DFT results

Cs₄CeAc₃S₈ (space group R3̄m) by r2SCAN+rVV10 → principal component of the electric field gradient at the actinium site 16.9 ×10²¹ V/m², asymmetry parameter of the electric field gradient at Ac 0.22
C₁₄H₁₂Ag₂N₈S₂ (space group Aea2) by r2SCAN+rVV10 → principal component of the electric field gradient at the silver site 6.36 ×10²¹ V/m², asymmetry parameter of the electric field gradient at Ag 0.75, principal component of the electric field gradient at the sulfur site 20.5 ×10²¹ V/m², asymmetry parameter of the electric field gradient at S 0.18, abs(C_Q) for S 34.4 MHz, highest S NQR frequency 17.3 MHz